Computed values

crystal & symmetry & method & result \\
\hline
C15 Be2Cu & - & DFT-PBEsol & density of states within about 0.2 eV of the Fermi energy 0.151 states/eV per atom; direction-averaged Drude plasma frequency 5.728 eV; ⟨ρλ⟩ (orientational average) 13.39 10⁻¹⁶ Ω m² \\
yttrium palladium rhodium germanide (YPdRhGe2) & I-4m2, no. 119 & LDA (VWN) & density of states within about 0.2 eV of the Fermi energy 0.700 states/eV per atom \\